gaseous RuFCl2⁻, anion of: dichlorofluororuthenium by ωB97M-V//ωB97X-D3(BJ) => spin multiplicity of the ground state 5